DFT results

| compound | system | functional | shortest bond length between an Hf atom of the adsorbate and an O atom of the surface [Å] | shortest H-bond distance r(H···Br), surface O-H donor [Å] | maximum adsorption-induced Br–Hf bond length change [Å] |
|---|---|---|---|---|---|
| adsorbed HfBr₄ on alpha-cristobalite SiO₂(101), 4.9 single SiOH/nm² | non-dissociative adsorption, θ = 0.61 nm⁻² | r2SCAN+rVV10 | 2.26 | 2.27 | 0.141 |